First-principles data

r²SCAN+rVV10 gives the band of the symmetric C-H stretch of CH3 bonded to N (6 modes per cell) at the reacting site after the step Ge-O-H* + Hf(NMe2)4 → Ge-O-Hf(NMe2)3* + HNMe2 (earlier: GeCl4 binds at O-H and loses Cl as HCl, then H2O replaces the grafted group's Cl with OH, releasing HCl (three times)) on α-cristobalite SiO2(101) with 4.9 single silanols per nm² (1.6 nm² cell) (remark: the product may have lower forms) a mean bond length ⟨r⟩ of the stretching bonds of 1.101 Å and a longitudinal Cartesian force constant between the bonded atoms of 27.4 eV/Å². rev-vdW-DF2 gives the band of the symmetric N-H stretch of weakly hydrogen-bonded NH2 bonded to Si (7 modes per cell) at the reacting site before the step N-H* + HfI4 → N-HfI3* + HI on β-Si3N4(0001) with 6.0 NH2 and 6.0 NH per nm² (1.5 nm² cell) a mean bond length ⟨r⟩ of the stretching bonds of 1.021 Å.